First-principles data

We ran PET-OMAD-S (machine-learned potential) on Sr2Ge (Fm-3m) (remark: without LO-TO splitting) and found that its highest zone-center phonon frequency is 120 cm-1.
When stannite Cu2HgGeS4 (I-42m) is calculated with DFT-PBEsol (remark: without LO-TO splitting), the highest zone-center phonon frequency is 367 cm-1.
We ran r2SCAN+SOC on Al3Pt2W2Ti (No. 99) and found that its volume is 15 Å³/atom.
When Ru2LaP2 (No. 139) is calculated with DFT-PBEsol, the volume is 17 Å³/atom.
We ran SevenNet-l3i5 (machine-learned potential) on ZnBeB (No. 216) and found that its shear modulus (Hill average) is 51.80 GPa, its Young's modulus (Hill average) is 137.9 GPa, its elastic constant C11 is 208.8 GPa, its elastic constant C12 is 99.36 GPa, its elastic constant C44 is 49.93 GPa and its Poisson's ratio (Hill average) is 0.331.
When CdBaB2O5 (No. 5) is calculated with SevenNet-0 (machine-learned potential), the bulk modulus is 44 GPa.
When Be3MgTe4 (No. 215) is calculated with DFT (r2SCAN), the static dielectric constant is 8.
When WTiSi2C4 (No. 156) is calculated with HISS, the density of states within about 0.2 eV of the Fermi level is 0.275 states/eV per atom.
We ran BEEF-vdW on Ga2InCu3Te6 (No. 8) and found that its density of states within about 0.4 eV of the Fermi level is 0.217 states/eV per atom and its energy of mixing from CuGaTe2 and CuInTe2 in the R3m structure is 0.199 meV/atom.
When Al3Ga4Sb7 (No. 160) is calculated with TM (remark: doubtful: it includes the strain energy of another functional's geometry), the formation energy is -0.1 eV/atom.
We ran DFT (r2SCAN) on Sn4Ge3Si3 (No. 160) and found that its density of states within about 0.4 eV of the Fermi level is 0.128 states/eV per atom.
We ran DFT-PBEsol on CuNa2RbO2 (No. 139) (remark: doubtful) and found that its lattice constant c is 9.484 Å.
We ran DFT-PBEsol on MgCdSn2As4 (I-4) and found that its lowest optical phonon at the zone centre (negative if imaginary) is 47.07 cm⁻¹.
When Al2B2N2SbAs (No. 8) is calculated with optB88-vdW (remark: doubtful: it includes the strain energy of another functional's geometry), the formation energy is -0.5 eV/atom.
We ran DFT-PBEsol on HfZrRh2Sb2 (R3m) (remark: without LO-TO splitting) and found that its highest zone-center phonon frequency is 218 cm-1.
When Ti2TaCu3 (Pmmm) is calculated with DFT-PBEsol, the density is 9.268 g/cm³, the mean distance to the nearest neighbour is 2.687 Å, the lattice constant a is 2.694 Å, the lattice constant b is 3.822 Å, the lattice constant c is 8.134 Å and the mean distance from the Cu site to its 12 nearest neighbours is 2.702 Å.
When Ti2LaKO6 (No. 44) is calculated with DFT-PBEsol, the lowest optical phonon at the zone centre (negative if imaginary) is -83.14 cm⁻¹, the mean electronic relative permittivity is 6.592 and the long-wavelength refractive index (mean over directions) is 2.567.
When Ga3InBAs5 (No. 160) is calculated with MACE-MPA-0 (machine-learned potential) (remark: without LO-TO splitting), the highest zone-center phonon frequency is 429 cm-1.
When HgCdSTe (No. 160) ((10-10) biaxial strain, ε = -2.4%) is calculated with DFT (r2SCAN), the lattice constant a is 4.474 Å, the lattice constant c is 42.13 Å, the density is 6.623 g/cm³, the mean distance to the nearest neighbour is 2.623 Å, the shortest distance from Hg to its first shell of neighbours is 2.617 Å and the longest distance from Hg to its first shell of neighbours is 2.822 Å.
When ScYNa2Te4 (No. 10) is calculated with PET-MAD-S 1.6+D3(BJ) (machine-learned potential), the formation energy is -1.5 eV/atom.
When HfBaN2O8 (No. 12) is calculated with QSGW, the calculated smallest direct gap is 7.217 eV.
We ran DFT-PBEsol on Fe7Pt2 (No. 162) and found that its formation energy is 0.0 eV/atom.
When MgAg6Al (P4/mmm) is calculated with rMS-RPBEl, the formation energy is -0.1 eV/atom.
When Sr2RuN2 (I4/mmm) is calculated with DFT (r2SCAN), the density is 5.241 g/cm³, the mean distance to the nearest neighbour is 2.170 Å, the lattice constant a is 3.909 Å, the lattice constant c is 12.62 Å and the mean distance from the Sr site to its 5 nearest neighbours is 2.751 Å.